DFT (r2SCAN) predicts that trigonal Pr2BaSe3 (space group P-3m1) has a coherence length without defects in r2SCAN of 1398 nm, a London penetration depth without defects in r2SCAN of 76 nm, a product of λ and the phonons' mean square energy in r2SCAN of 68 meV² and a logarithmic mean energy of the phonons that couple in r2SCAN of 10.6 meV.
DFT (r2SCAN) gives Zr5Si4 (space group P41212) a coherence length without defects in r2SCAN of 1436 nm, a London penetration depth without defects of 102 nm, a product of λ and the phonons' mean square energy in r2SCAN of 244 meV² and a logarithmic mean energy of the phonons that couple in r2SCAN of 21.7 meV.
DFT (r2SCAN) predicts that tetragonal SnAu2Er2 (space group P4_2/mnm) has a coherence length without defects in r2SCAN of 5152 nm, a London penetration depth without defects in r2SCAN of 70 nm, a product of λ and the phonons' mean square energy in r2SCAN of 31 meV², a logarithmic mean energy of the phonons that couple in r2SCAN of 7.4 meV and a thermodynamic critical field at 0 K of 1 mT.
DFT (r2SCAN) gives monoclinic Tm2Ho3S6 (space group C2/m) a coherence length without defects in r2SCAN of 1650 nm, a London penetration depth without defects in r2SCAN of 51 nm, a product of λ and the phonons' mean square energy in r2SCAN of 180 meV² and a logarithmic mean energy of the phonons that couple in r2SCAN of 15.5 meV.
DFT (r2SCAN) gives Ti8C2N (space group C2/m) a coherence length without defects in r2SCAN of 664 nm, a London penetration depth without defects in r2SCAN of 93 nm, a product of λ and the phonons' mean square energy in r2SCAN of 468 meV² and a logarithmic mean energy of the phonons that couple in r2SCAN of 25.1 meV.